Computed values

compound	space group	system	method	remark	result
amorphous In-Ga-Zn oxide (In:Ga:Zn = 5:1:3)	-	O atom (bonded to 1 In, 1 Ga and 1 Zn; 2.99 Å from the defect) at interstitial H (charge -1; as a hydroxyl; nearest metals Zn at 2.6 Å, In at 2.6 Å, Ga at 2.6 Å, Zn at 2.6 Å and Ga at 2.7 Å)	HSE06 on r2SCAN geometries	such values missed their lab check; a learned potential made the glass; it may ionize in a larger cell; metals trap two of the electrons, and in HSE06 such forms are almost never as stable as charge +1; includes a lasting rearrangement of the glass	C_Q (e²qQ/h) of ¹⁷O 5.33 MHz
Ga-Zn-O in the amorphous phase (Ga:Zn at. ratio 1:1)	-	Ga atom (bonded to 4 O; 3.16 Å from the defect) at an O vacancy holding one H (charge -1; as H on metal; the missing O was bonded to 2 Ga and 1 Zn; nearest metals Ga at 1.9 Å, Zn at 2.1 Å, Ga at 2.6 Å, Zn at 3.0 Å and Zn at 3.1 Å)	r2SCAN	such values missed their lab check; a learned potential made the glass; metals trap two of the electrons	⁷¹Ga quadrupolar coupling constant C_Q 17.8 MHz; electric-field-gradient (EFG) asymmetry η 0.26
hydroxylated α-cristobalite SiO2(101) (4.9 OH/nm², single silanols)	-	etch step (*NH)(*O)2SiF + HCl(g) → (*NH)(*O)SiClF + *OH (HCl breaking the Si-O back bond; NH in place of one of the site's O neighbours), simulation cell of 1.63 nm²	r2SCAN+rVV10	-	slab valence band maximum (VBM) including surface states, relative to vacuum, before reaction -7.45 eV; slab LUMO energy vs. vacuum before the reaction step -1.46 eV; Δμ_z per cell (TS − initial surface, z pointing out of the surface) -0.31 e Å
Ge(100)-(2×1), with one OH and one H on each dimer, and every OH on the same side of the row	-	surface O atom (bonded to 2 H and Ge; donating an H bond to Br, donating an H bond to O; level with the adsorbate-free surface's top heavy atom) beside reacted HBr (split into Br (with no bond to the surface) and H (on O)), coverage 0.78 per nm²	r2SCAN+rVV10	other products may be lower	minimum O–H bond length 0.99 Å; longest O–H bond length 1.02 Å; length of the O–Ge bond 1.96 Å; r(H···O) as hydrogen-bond donor 1.81 Å; r(H···Br) as hydrogen-bond donor 2.04 Å
orthorhombic antimony selenide	-	interstitial Ti	G0W0 from r2SCAN + r2SCAN+rVV10 relaxation energies	a lower state may be missing; less sure for a partly filled d or f shell; a charge may not be stable; not converged with the cell's size; not checked against measurements	(+4/+3) level relative to the valence band maximum 0.88 eV; (−1/−2) level relative to the valence band maximum 1.32 eV
NiSi2	Fm-3m	Sb migration by the interstitial mechanism	PBEsol on r2SCAN geometries	not checked against measurements	barrier to long-range 3D migration 1.65 eV; dissolution energy of Sb at the rate-limiting saddle point (reference: bulk antimony) 7.19 eV
Ru solute at the Σ13 (320)/[001] symmetrical tilt grain boundary of fcc Cu	-	solute on the Cu site 3.4 Å away from the interface plane, boundary area of 0.69 nm² per solute atom	r2SCAN	this method missed its lab check	energy of the segregated solute minus that of the solute on a substitutional site in bulk Cu 0.04 eV
N2H4(ads) → NH2NH(ads) + H(ads) on Mo(321) at a Cl precoverage of 7.2 nm⁻²	-	in-plane cell area 1.11 nm²	RPBE//rev-vdW-DF2	any barrier to entering the layer is left out	E_TS − E(gas-phase reactant) 0.12 eV
amorphous In-Zn oxide (In:Zn = 1:5)	-	O atom (bonded to 2 In and 2 Zn; 3.35 Å from the defect) at an O vacancy (charge 0; the missing O was bonded to 2 In and 2 Zn; nearest metals In at 1.2 Å, Zn at 2.0 Å, In at 2.5 Å, Zn at 2.7 Å and Zn at 3.6 Å)	r2SCAN	not checked against measurements; a learned potential made the glass; with the core hole its sign may differ	initial-state O 1s core-level binding energy shift relative to the O average in the defect-free film 0.31 eV; ΔE_B(O 1s, initial state) with respect to the same site in the defect-free cell 0.15 eV
4H-silicon carbide	P63mc, No. 186	interstitial Rh, 4H polytype, charge 0, spin 1/2, about C1 symmetry, nucleus: C with 4 Si at 1.81 to 2.03 Å and 1 Rh at 2.18 Å, 3.34 Å from the atom with the most spin	PBEsol on HSE06 geometries	-	isotropic HFCC for ¹³C 1.43 MHz; dipolar part of the ¹³C hyperfine interaction, (A∥ − A_iso)/2 4.11 MHz; net unpaired spin inside the atomic Voronoi polyhedron 0.042 electrons
amorphous indium gallium zinc oxide with an atomic ratio of In:Ga:Zn = 1:2:1	-	Zn atom (bonded to 4 O; 1.57 Å from the defect) at an O vacancy (charge 0; the missing O was bonded to 1 In and 2 Zn; nearest metals Zn at 1.6 Å, In at 1.6 Å, Zn at 1.9 Å, Ga at 3.4 Å and Ga at 3.6 Å)	r2SCAN	such values missed their lab check; a learned potential made the glass	QCC C_Q for Zn-67 22.3 MHz; electric-field-gradient (EFG) asymmetry η 0.46
the reaction CH2CH* → CH2C* + H* on Al-terminated NiAl(100)	-	-	harmonic transition-state theory on RPBE//rev-vdW-DF2	-	log10(k_1/s⁻¹), forward step, T = 200 °C -1.7; log10(k_1/s⁻¹), forward step, T = 300 °C 0.9; log10(k_1/s⁻¹), forward step, T = 400 °C 2.8; log10 of the site-normalized backward rate constant in s⁻¹ at unit coverages, 300 °C 2.8
a shorted capacitor of polar (Pca21) Hf0.5Zr0.5O2 (001) between O-ended IrO2(100) electrodes	-	8 cation planes thick, ordered alloy, rutile IrO2 strained to fit the film, abrupt single-domain model, polarization counted from cubic fluorite, with 1/2 N added for each outermost cation at its top interface, polarized toward the top interface, at the interface that the polarization points toward	r2SCAN+rVV10	not checked against measurements; the film reconstructed here	number of contacts from film Zr to electrode Ir, normalized by interface area 7.6 per nm²; minimum distance between Zr in the film and Ir in the electrode 3.05 Å; average Zr–Ir contact length (Zr in the film, Ir in the electrode) 3.45 Å
single O vacancy near where noncrystalline Al2O3 meets the (11-20) face of ZnO	-	z = 0.5 Å into ZnO, with z = 0 at interface 1, site surrounded by 1 Al and 3 Zn nearest neighbours	HSE06	one site in one model	total spin magnetisation in charge state +2 0.00 Bohr magnetons; shortest distance between neighboring atoms across the vacancy, Al-Zn, charge state +2 3.45 Å
subsurface interstitial F under the Si/Ti-terminated TiSi(210) surface	-	axes b < c < a, 1.0 F atoms/nm², most stable site up to 2.15 Å deep	rev-vdW-DF2	this method missed its lab check on pure metals; a host atom moved far off its site	ΔE_abs = E(host + F) + ½ E(H2, gas) − E(host) − E(HF, gas) 1.19 eV; energy relative to adsorbed F 2.70 eV
c-Ge (Fd-3m) containing 1.4×10²¹ Mg atoms per cm³ on lattice sites (3.12 at.%)	-	neutral dopants on a regular lattice, r2SCAN cell of the dopant-free crystal, SOC off, L valley used for the CBM	HSE06 on r2SCAN geometries	not checked against measurements	number of mobile holes per impurity atom 2
Si₂Ge≡Ge• centre near the SiO2/relaxed Si0.5Ge0.5(001) interface	-	0.9 Å into the Si0.5Ge0.5 from interface 1, total charge 0, reaction: Ge-H + H2O → Ge-OH + H2	RPBE	one path at one site in one model; not checked against measurements	activation barrier in the forward direction 2.14 eV; reverse barrier 0.84 eV; ΔE_rxn 1.30 eV
cubic Y2O3	Ia-3	Ti on Y's site, on the Y site with 6 O neighbours at a mean 2.28 Å, net spin 1 μB at charge +2 and 0 μB at charge +1, in a metastable form at charge +1	HSE06	the host also self-traps holes; from an extrapolated curve; such barriers missed their lab check, and real ones can be far lower	hole capture barrier from Marcus theory (initial charge state +1) 0.15 eV
In-Ga-O in the amorphous phase (In:Ga at. ratio 3:1)	-	O atom (bonded to 4 In at 2.09 to 2.26 Å), quenched sample no. 8, free of defects	r2SCAN	such values missed their lab check; a learned potential made the glass	C_Q (e²qQ/h) of ¹⁷O 2.76 MHz; electric-field-gradient (EFG) asymmetry η 0.82
hydroxylated wurtzite ZnO(0001) (5.6 bridging OH/nm²)	-	surface O atom (bonded to 2 Zn, and to Ga of the adsorbate; 0.2 Å above the adsorbate-free surface's top heavy atom) beside the adsorbed product of the step O-GaMe2* + H2O → O-GaMe(OH)* + CH4 (earlier: GaMe3 binds at O-H and loses Me as CH4), adsorbate coverage of 0.92 per nm²	HSE06 ΔSCF on r2SCAN+rVV10 geometries	its lab check passed, but had no case like this; the slab has an unscreened polarization field; the slab's own field lowers the top's lines by roughly 0.2 eV against the substrate's; the product may have lower forms	O 1s binding energy (referenced to the vacuum level of the adsorbate-free surface, calibrated to one measured line) 532.45 eV; oxygen 1s core-electron binding energy shift (ΔCEBE) from the same level in the substrate -0.66 eV
polar o-phase (Pca21) Hf0.5Zr0.5O2(001) with TaC(110) top and bottom contacts shorted together	-	8 cation planes thick, ordered alloy, rock-salt TaC strained to fit the film, abrupt single-domain model, polarization counted from cubic fluorite, at the interface that the polarization points toward	r2SCAN+rVV10	not checked against measurements; the film reconstructed here	vertical distance between the outermost film cations and the electrode's surface plane 2.14 Å; buckling of the first electrode layer 0.46 Å; electrode Bader charge (half nearest the interface) 0.45 e/nm²; average net Bader charge of the outermost O in the film -1.34 e; signed distance from the film's outermost cation plane to its outermost oxygen atom (outward positive) 0.83 Å
Si(100)-(2×1):H with one H per dimer atom	-	etch step (*Si)2(*SiH)SiH + H2O2(g) → (*Si)2SiH(OH) + *SiH(OH) (H2O2 breaking the Si-Si dimer bond; biaxially strained by -2%), simulation cell of 1.14 nm²	r2SCAN+rVV10	-	change in outward dipole moment per cell after the reaction step and removal of any gaseous product, relative to the surface before the step 0.05 e Å
α-Al2O3(1-102) (initially bare) at a coverage of 0.8 HBr/nm²	-	surface area of 1.22 nm² per cell	r2SCAN+rVV10	from a provisional projection	initial-state average ICOHP of the back bonds to O left unbroken, for surface Al that gains 1 added Br neighbours -5.00 eV; mean ICOHP per intact Al–O back bond in the modified surface, surface Al carrying 1 added Br -4.07 eV
the aqueous cleavage of the Ge-O bond of Ge(GeH3)(OH)2-OGeH3 (a cluster model of germanium's native oxide) by H3PO4	-	3 further explicit waters, etchant at 1 mol/L, associative path	ωB97M-V/SMD//B3LYP-D4	this method missed its lab check; the change with temperature is unreliable	Gibbs free energy of activation ΔG‡ at 80 °C for the greatest climb from the reactants or any previously reached minimum 60.4 kJ/mol; log10 k (Eyring, per bond, k in s⁻¹, 80 °C, 1 M etchant) 3.9; Gibbs free energy of activation ΔG‡ at 160 °C for the greatest climb from the reactants or any previously reached minimum 78.9 kJ/mol; log10 k (Eyring, per bond, k in s⁻¹, 160 °C, 1 M etchant) 3.4